Simulation summary

Within r2SCAN, LiGaAl2As2Se2 (P-4m2) is found to have a calculated E_gap of 2.0 eV.
Ba3Cu2Se4Sr (P1, No. 1) was studied in r2SCAN, where its calculated E_gap equals 0.0 eV.
TiSi2O5 (P-1) was studied in r²SCAN+U, where its calculated E_gap equals 0.9 eV.
Within r²SCAN+rVV10, BiIn3Te6 (R3m, No. 160) is found to have a calculated E_gap of 0.8 eV.
ZrB8 (R-3m) was studied in r2SCAN, where its calculated E_gap equals 0.0 eV.
F8NbRh (P-1, No. 2) was studied in r²SCAN+rVV10, where its calculated E_gap equals 1.6 eV.
Nd2EuVSe6 (P21212) was studied in r2SCAN (remark: 4f levels left out), where its calculated E_gap equals 0.0 eV.
Within r2SCAN, Ag4RuO5 (P-1) is found to have a calculated E_gap of 0.3 eV.